First-principles data

Q: What does rVV10 give for ZrPdS4 in P2/m (-1.2% biaxial strain in the (100) plane)?
A: The cell parameter a is 5.728 Å, the unit-cell edge length b is 3.626 Å, the unit-cell parameter c is 5.972 Å, the calculated density is 4.365 g cm⁻³, the average distance from each atom to its closest neighbor is 2.487 Å and the d_min(Pd–first shell) is 2.457 Å.

Task: estimate the DFT (PBEsol) result for InGa4P2Sb3 in R3m.
Answer: cell parameter a 4.197 Å, unit-cell parameter c 51.43 Å, calculated density 5.212 g cm⁻³, average distance from each atom to its closest neighbor 2.490 Å, d_min(In–first shell) 2.562 Å and first-shell In bond distance (max.) 2.820 Å